Simulation summary

r²SCAN+U run on Mn1 O7 P2 Sr1 in P21/c, No. 14 finished: Pugh's ratio B/G = 1.82, longitudinal elastic wave velocity (vl) = 5.69 km s⁻¹, vt = 3.20 km s⁻¹, average speed of sound = 3.56 km s⁻¹, Debye temperature (ΘD) = 449 K, κL,min = 1.2 W/m-K
r²SCAN+U run on Co2As2O7 in Cm finished: oxygen 2p occupation number per atom = 5.1, centroid of the occupied O 2p PDOS (E_VBM = 0) = -3.35 eV
r²SCAN+rVV10 run on Br2 Cl1 K5 O1 in Immm, No. 71 finished: potassium 3p occupation number per atom = 6.0, centroid of the occupied K 3p PDOS (E_VBM = 0) = -14.35 eV, oxygen 2p occupation number per atom = 5.4, centroid of the occupied O 2p PDOS (E_VBM = 0) = -0.65 eV, bromine 4p occupation number per atom = 5.7, centroid of the occupied Br 4p PDOS (E_VBM = 0) = -3.75 eV
r²SCAN run on Cu1 Ga2 Mg3 in Ibam, No. 72 finished: electronic density of states at the Fermi level N(EF) = 0.28 per eV per atom
r²SCAN+rVV10 shifted to the HSE06 gap run on Cd2ZnSe3 in Imm2 finished: static refractive index n(0) = 2.49, high-frequency dielectric constant = 6.20, index of refraction n for 589 nm light = 2.73, long-wavelength Δn = 0.013, optical anisotropy Δn (589 nm) = 0.044, direct absorption edge (α = 1 μm⁻¹) = 1.77 eV
r²SCAN run on Al2 Ir2 Mn2 Ta1 Ti1 in P-4m2, No. 115 finished: net spin moment μS from a spin-orbit calculation = 1.00 μB per formula unit
r²SCAN run on Mn1 Zn6 Zr2 in P-3m1, No. 164 finished: bulk resistivity times mean free path along the axis where the product is largest = 31.7 ×10⁻¹⁶ Ω m²
r²SCAN run on Ag1 Au2 La4 Pt1 in R-3m, No. 166 finished: optical absorption per unit volume of a small spherical particle in water between 400 and 700 nm = 27 μm²/μm³, optical absorption per unit volume of a small spherical particle in water between 700 and 1350 nm = 7.2 μm²/μm³
r²SCAN run on Cl6 Li2 Na1 Y1 in R3, No. 146 finished: E_hull = 5 meV/atom, crystal binding energy relative to isolated atoms = 3.91 eV/atom, D_calc = 2.44 g/cm3
r²SCAN+rVV10 run on C4H7N3O2 in P21/c, No. 14 finished: carbon 2p occupation number per atom = 2.4, centroid of the occupied C 2p PDOS (E_VBM = 0) = -5.59 eV, hydrogen 1s occupation number per atom = 0.5, centroid of the occupied H 1s PDOS (E_VBM = 0) = -6.91 eV, oxygen 2p occupation number per atom = 4.9, centroid of the occupied O 2p PDOS (E_VBM = 0) = -3.44 eV
r²SCAN run on Ag3 La4 Ni1 in Pmm2, No. 25 finished: saturation magnetization = 0.019 T, spin polarization ratio at the Fermi level = 3 %
r²SCAN run on Ir1 Si1 Tb1 in Pnma, No. 62 finished: L* = 70, CIELAB a* = -1, CIE b* = -1, chroma C* = 1
r²SCAN run on InGeNbO6 in P42nm finished: B0 = 219 GPa
r²SCAN run on Cr1 La1 S3 in Pnma, No. 62 finished: bandgap pressure coefficient αP = -14.6 meV/GPa, calculated band gap volume deformation potential = 1.31 eV, calculated volume deformation potential of the minimum direct band gap = 1.31 eV, logarithmic volume derivative of the magnetic moment = 0.31, B = 89.4 GPa
r²SCAN run on Al2 Sr2 Zn15 in R-3m, No. 166 (remark: metallic, and in good metals electrons carry most of the heat) finished: Pugh's ratio B/G = 1.33, longitudinal elastic wave velocity (vl) = 4.83 km s⁻¹, vt = 2.95 km s⁻¹, average speed of sound = 3.26 km s⁻¹, Debye temperature (ΘD) = 381 K, κL,min = 0.92 W/m-K
r²SCAN run on TaNiIr in Cmcm finished: optical absorption per unit volume of a small spherical particle in water between 400 and 700 nm = 12 μm²/μm³, optical absorption per unit volume of a small spherical particle in water between 700 and 1350 nm = 4.7 μm²/μm³